We ran PET-MAD-S 1.6+D3(BJ) (machine-learned potential) on a 2D sheet of InSbSe3 (space group #36) (2-layer stack) and found that its cleavage energy is 0.32 J/m2. When a 2D sheet of orthorhombic silicon diphosphide (space group #62) (2-layer stack) is calculated with rVV10, the cleavage energy is 0.41 J/m2. When a 2D sheet of B2S2O9 (space group #5) (3-layer stack) is calculated with r2SCAN+D4, the cleavage energy is 0.21 J/m2. We ran rVV10 on a 2D sheet of Zr3Se4Te2 (space group #12) (2-layer stack) and found that its cleavage energy is 0.41 J/m2. We ran rVV10 on a 2D sheet of RhTeBr (space group #156) (3-layer stack) and found that its cleavage energy is 0.52 J/m2. When a 2D sheet of CdClI (space group #11) (1L) is calculated with r2SCAN+D3(BJ), the cleavage energy is 0.16 J/m2. We ran r2SCAN+D3(BJ) on a sheet of NbMo2Se6 (space group Cm) (1 layer) and found that its cleavage energy is 0.50 J/m2. When a 2D sheet of ZrTeSe4 (space group #12) (1L) is calculated with MACE-MPA-0+D3(BJ) (machine-learned potential), the cleavage energy is 0.42 J/m2. When a 2D sheet of YSI (space group #59) (1L) is calculated with SevenNet-0+D3(BJ) (machine-learned potential), the cleavage energy is 0.22 J/m2. When a sheet of HfZrS2Se2 (space group Cm) (1 layer) is calculated with rVV10, the cleavage energy is 0.38 J/m2. We ran r2SCAN+rVV10 on a 2D sheet of Ge2ZrF8 (space group #12) (3-layer stack) and found that its cleavage energy is 0.24 J/m2. We ran rev-vdW-DF2 on a 2D sheet of Ge2SeTe (space group #26) (1L) and found that its cleavage energy is 0.40 J/m2.